Computed values

| Formula | Space group | System | Functional | Remark | Ionization potential [eV] |
|---|---|---|---|---|---|
| tetragonal Sr2CaBN3 | P4/mmm | (110) facet, slab thickness = 7.8 Å | HSE06 | - | 3.20 |
| monoclinic In6TeS2Se3 | Cm | atomically thin sheet, 2-layer-thick film | r²SCAN | doubtful | 5.75 |
| In2AlN3 | I-4m2 | (100) surface, 6.7 Å film | r²SCAN | - | 5.35 |
| LaMnSbO6 | P312 | (11-20) surface, 7.7 Å film | HISS | - | 8.22 |
| rhombohedral CdSnAsSb | R3m | (11-20) facet, slab thickness = 8.9 Å | r²SCAN | - | 4.94 |
| orthorhombic barium palladium sulfide (BaPdS2) | Cmcm | (110) facet, slab thickness = 11.3 Å | AM05 | - | 3.08 |
| monoclinic TlHCl2 | P21/m | atomically thin sheet, 1L | PBEsol | - | 6.85 |
| orthorhombic barium antimonide (Ba5Sb4) | Cmce | (001) facet, slab thickness = 4.5 Å | r²SCAN | - | 2.68 |
| orthorhombic RbInPo | Cmcm | (110) facet, slab thickness = 8.9 Å | HSE06 | - | 4.31 |
| trigonal GeBiTe3 | P-31m | atomically thin sheet, 4-layer-thick film | LDA | - | 5.16 |
| celestine (SrSO4) | Pnma | (001) surface, 3.4 Å film | PBEsol | - | 6.77 |
| WTiO4 | I41md | (110) surface, 4.7 Å film | HSE12 | - | 5.12 |